First-principles data

compound	symmetry	system	theory	remark	result
3C-SiC	F-43m	Rh on Si's site, 3C polytype, charge 0, spin 1/2, about C3v symmetry, nucleus: C with 4 Si at 1.88 to 1.89 Å, 4.76 Å from the atom with the most spin, mean of 3 alike	r2SCAN on HSE06 geometries	-	atomic spin population (Voronoi partitioning) 0.015 electrons
α-cristobalite SiO2(101) with 4.9 single silanols per nm²	-	band of the bend of OH bonded to Al (mixed with the motion of the slab's own bonds; the lower in wavenumber of 2 such; one mode per cell) at the reacting site before the step Al-O-H* + Hf(NMe2)4 → Al-O-Hf(NMe2)3* + HNMe2 (earlier: AlMe3 monomer binds at O-H and loses Me as CH4, then H2O replaces the grafted group's Me with OH, releasing CH4 (twice)), 1.6 nm² cell	rev-vdW-DF2	not checked against measurements; less sure, as it couples to atoms that were held	IR intensity per cell with the field normal to the surface 0.7 km/mol
clean (110)-oriented In₀.₅Ga₀.₅As surface	-	F atom (bonded to As of the surface) of reacted SF6 (split into F3S (with no bond to the surface), F (on In), F (on As) and F (on Ga)), at a coverage of 0.69/nm²	r2SCAN ΔSCF on r2SCAN+rVV10 geometries	not checked against measurements; the alloy is an ordered stand-in; other products may be lower	F 1s binding energy shift relative to F bonded to S in gas-phase SF₆ -5.58 eV; initial-state term of ΔEB(F 1s) relative to F attached to S in SF₆ gas -2.17 eV; final-state relaxation contribution to the F 1s chemical shift from fluorine bonded to sulfur in the free SF₆ molecule -3.41 eV
6-atom Pd cluster on CH₃-covered Si(111) with full coverage of one CH₃ on each top-layer Si atom	-	most stable cluster geometry obtained, surface reaction not included	PBEsol	the same calculation in r2SCAN+rVV10 missed its lab check; may include a change of the surface itself; an atom lies within the surface; includes a change of depth between the clusters; rests on an intact structure that is metastable against reacting with the surface	reaction energy for dissociation into adsorbed fragments of 4 and 2 atoms -8.97 eV
hydroxylated monoclinic HfO₂ (1̄11) with terminal and bridging OH densities of 2.3 and 2.3 nm⁻²	-	recoil ejection of OH from the surface, recoil: 8.009 eV to whole OH, direction: outward normal, O-Hf bonds to surface: 2, depth of group's O below highest atom: 1.22 Å, cell: 1.31 nm², temperature: 0 K, one trajectory	r2SCAN molecular dynamics	-	atomic-sphere magnetic moment of the OH group at t = 5.77 fs 0.00 μB; atomic-sphere magnetic moment of the OH group at t = 12.19 fs 0.00 μB; atomic-sphere magnetic moment of the OH group at t = 19.66 fs 0.00 μB; atomic-sphere magnetic moment of the OH group at t = 28.43 fs 0.00 μB; atomic-sphere magnetic moment of the OH group at t = 38.65 fs 0.36 μB; atomic-sphere magnetic moment of the OH group at t = 50.05 fs 0.44 μB
amorphous InGaZnO4 of low density (5.24 g/cm³)	-	O atom (neighbours Ga at 1.88 Å (which has 4 O), In at 2.10 Å (6 O), Zn at 2.22 Å (5 O), In at 2.36 Å (5 O); 2.82 Å from the defect) at an O vacancy (charge +2; the missing O was bonded to 1 In, 1 Ga and 2 Zn; nearest metals In at 2.3 Å, Zn at 2.4 Å, Zn at 2.5 Å, Ga at 2.8 Å and Zn at 3.4 Å), 1 eV broadening, energy scale calibrated to ZnO's measured peak	r2SCAN with a full core hole	not checked against measurements; a learned potential made the glass	O K-edge absorption cross section at the 1st of 3 peaks 1.00 Mb; O K-edge XAS peak cross-section (peak 2 of 3) 0.74 Mb; σ_abs at the 3rd of 3 O K-edge peaks 0.42 Mb
ordered Hf₀.₅Zr₀.₅O₂	#7	nitrogen on the oxygen site (N(O)), O site, 2 Hf + 1 Zr neighbours at a mean 2.11 Å, net moment 1 μB at charge +2 and 0 μB at charge +1, metastable form at charge +1	r2SCAN	-	configuration-coordinate difference ΔQ between the q = +2 and q = +1 equilibrium geometries 2.74 amu^½ Å; largest atomic displacement between the +2 and +1 charge states 0.26 Å
post-reaction complex for the gas-phase ligand metathesis ZrF₄ + GeH₄ → ZrHF₃ + GeH₃F	-	S = 0	ωB97X-D3(BJ)	-	Ge-F bond distance (bond that forms during the reaction) 1.81 Å; Mayer bond order of the Ge–F bond formed in the reaction 0.69
a-InZnO (In:Zn = 5:1)	-	Zn atom (bonded to 4 O; 2.70 Å from the defect) at interstitial H (charge +1; as a hydroxyl; nearest metals In at 2.7 Å, Zn at 2.7 Å, In at 2.8 Å, In at 2.9 Å and In at 3.2 Å)	r2SCAN	such values missed their lab check; a learned potential made the glass; includes a lasting rearrangement of the glass	⁶⁷Zn NQCC (C_Q) 37.5 MHz; asymmetry ηQ of the quadrupole coupling tensor 0.50
zero-bias MIM junction of FE HfO₂(111) (Pca2_1) with Ru(0001) on both sides	-	6 cation planes thick, hcp Ru strained to fit the film, abrupt single-domain model, polarization counted from cubic fluorite, with 1/2 O removed and 1/2 N added for each outermost cation at its top interface, polarized away from the top interface, at the interface that the polarization points away from	r2SCAN+rVV10	not checked against measurements	2D density of N(film)···Ru(electrode) close contacts 13.4 per nm²; smallest interatomic separation between film-side N and electrode-side Ru 2.03 Å; avg. contact length, film N to electrode Ru 2.08 Å; 2D density of O(film)···Ru(electrode) close contacts 4.5 per nm²; smallest interatomic separation between film-side O and electrode-side Ru 2.19 Å; avg. contact length, film O to electrode Ru 2.26 Å
gaseous W(vinyl)F5	-	name: pentafluoro(vinyl)tungsten	binary-encounter-Bethe (BEB) theory on G0W0 levels//ωB97X-D3(BJ)	not checked against measurements	electron-impact TICS at 100 eV 14.6 Å²; electron-impact TICS at 200 eV 13.0 Å²; electron-impact TICS at 500 eV 8.35 Å²; electron-impact TICS at 1000 eV 5.26 Å²
amorphous Ga-Zn oxide (Ga:Zn = 1:2)	-	Zn atom (bonded to 5 O; 2.77 Å from the defect) at interstitial H (charge +1; as a hydroxyl; nearest metals Zn at 2.3 Å, Zn at 2.5 Å, Ga at 2.6 Å, Zn at 2.8 Å and Zn at 2.9 Å)	r2SCAN	such values missed their lab check; a learned potential made the glass	⁶⁷Zn NQCC (C_Q) -24.3 MHz; asymmetry ηQ of the quadrupole coupling tensor 0.18
nitrogen on the oxygen site near the interface of a-Al₂O₃ on a-InGa₃Zn₂O₈	-	z = 0.2 Å into a-InGa₃Zn₂O₈ (z = 0 at interface 1), bonding neighbors: 1 Al, 1 Ga, 1 Zn	HSE06	one site in one model	net spin magnetic moment in charge state 0 1 μB; nearest-neighbour distance of the N atom (N–Ga), q = 0 1.893 Å; IAO partial charge on N (charge state 0) -0.86 e; largest atomic Hirshfeld spin population, on N, charge state 0 0.77 μB
bare Mo(110)	-	O atom (bonded to C and Ti, and to 2 Mo of the surface) of intact adsorbed Ti(OiPr)4, coverage 0.65 per nm²	r2SCAN ΔSCF on r2SCAN+rVV10 geometries	not checked against measurements	core-level O 1s binding-energy shift (relative to O bonded to C and Ti in gaseous Ti(OiPr)4, after adding the adsorbate-free surface's work function) 0.34 eV; initial-state part of the O 1s shift (relative to O bonded to C and Ti in gaseous Ti(OiPr)4, after adding the adsorbate-free surface's work function) 2.68 eV; final-state (screening) part of the O 1s shift (relative to O bonded to C and Ti in gaseous Ti(OiPr)4, after adding the adsorbate-free surface's work function) -2.34 eV
a bilayer of PtSSe (S-Pt-Se from the bottom) on HfS2 sliding from AbC AbC to AbC BcA stacking	-	sites lettered from the bottom, anions in capitals, strained to a common lattice	rev-vdW-DF2	not checked against measurements	unit cell length a 3.622 Å; change in the electrostatic potential discontinuity, top-side minus bottom-side vacuum 116.2 mV; switchable vertical polarization in 2D (half the absolute difference in areal dipole density between the two states) 0.514 pC/m
diffusion of the pair of substitutional Ta and a vacancy on Si sites along the (211) twin boundary in C11b MoSi2	-	-	PBEsol	not checked against measurements	migration barrier along [12̄0] 3.44 eV; migration barrier along [215̄] 3.80 eV; excess migration barrier over bulk for the easiest direction 2.20 eV